Q: What does r2SCAN on HSE06 geometries give for a calcium-for-aluminum substitution complexed with a boron-for-aluminum substitution in wurtzite AlN [No. 186] (charge +1, spin 1, about C1 symmetry, nucleus: Al with 4 N at 1.84 to 1.92 Å, 1.88 Å from the atom with the most spin)?
A: The quadrupole coupling eQVzz/h of ²⁷Al is -8.05 MHz and the net spin on the atom (in its Voronoi cell) is -0.004 electrons.

Task: estimate the HSE06 result for a silicon-for-aluminum substitution complexed with a magnesium-for-aluminum substitution in theta-Al₂O₃ (charge -1, spin 1/2, on the Al site with 4 O at a mean 1.77 Å and the Al site with 6 O at a mean 1.93 Å, about C1 symmetry, nucleus: Al with 6 O at 1.82 to 2.05 Å, 3.31 Å from the atom with the most spin) (remark: this charge is never the stable one).
Answer: quadrupole coupling eQVzz/h of ²⁷Al 2.50 MHz, field-gradient asymmetry η 0.72, net spin on the atom (in its Voronoi cell) 0.017 electrons, net s spin on the atom (in its PAW sphere) 0.008 electrons, net p spin on the atom (in its PAW sphere) 0.008 electrons and net d spin on the atom (in its PAW sphere) 0.003 electrons